DFT results

Compound & System & Method & Remark & ΔΔE_ads vs. clean surface (positive = weaker binding) [eV] \\
\hline
atomic H adsorbed on Ru(0001) precovered with 0.6 cymene per nm² & 1.59 nm² cell, cymene: p-cymene & optB88-vdW//rev-vdW-DF2 & the same calculation in rev-vdW-DF2 missed its lab check on clean surfaces; the clean surface's cell may differ in width & 0.05 \\
MoCl5 adsorbed on Mo(110) precovered with 8.0 Cl per nm² & 1.12 nm² cell & RPBE//rev-vdW-DF2 & the same calculation in rev-vdW-DF2 missed its lab check on clean surfaces; the layer rearranges into a higher form than its reference, and a lower one may exist; an adsorbed state may be short-lived; it may split as it lands; it binds differently on the clean surface & 4.45 \\